| formula | case | theory | remark | result |
|---|---|---|---|---|
| low-density a-InGaZnO4 model with ρ = 5.53 g·cm⁻³ | Ga atom (bonded to 4 O; 3.41 Å from the defect) at an O vacancy holding one H (charge -1; as H on metal; the missing O was bonded to 2 In, 1 Ga and 1 Zn; nearest metals Zn at 1.9 Å, Ga at 2.0 Å, In at 2.6 Å, In at 2.8 Å and Ga at 3.2 Å) | HSE06 on r2SCAN geometries | such values missed their lab check; a learned potential made the glass; metals trap two of the electrons, and in HSE06 such forms are almost never as stable as charge +1 | ⁷¹Ga C_Q -7.7 MHz |
| a-HfO2 with a surface OH coverage of 6.7 per nm² | reaction [C6H6N]* + Hf(OtBu)4 → OtBu* + [C6H6N]Hf(OtBu)3 (Hf(OtBu)4 = tetrakis(tert-butoxo)hafnium) at a full inhibitor layer of aniline (bound by aniline + OH* → C6H6N* + H2O; 4.2 per nm²), less one molecule per cell,, 1.19 nm² supercell | optB88-vdW//r2SCAN+rVV10 | not checked against measurements; an unconfirmed saddle; one patch of a glass that a learned potential made | transition-state energy referenced to the reactants at infinite separation 0.38 eV |
| wurtzite AlN with B on 4.17% of the cation sites | (0001) film at -3% biaxial strain, one quasi-random Al46B2N48 cell, uniform polarization reversal through the layered hexagonal structure | r2SCAN+rVV10 | not checked against measurements | switching barrier Eb 657.4 meV per formula unit; ΔE between final and initial polarization states, E_final − E_initial, with dopants kept on their original sites 0.0 meV per formula unit |
| rs-AlN with 4.17 cation% Er | σ = 0, single SQS configuration, Al46Er2N48 | HSE06 on r2SCAN+rVV10 geometries | not checked against measurements; 4f levels left out | valence-band-edge shift from the wurtzite phase, referenced to the anions 0.94 eV; CBM offset from the wurtzite phase with alignment at the anions 0.80 eV |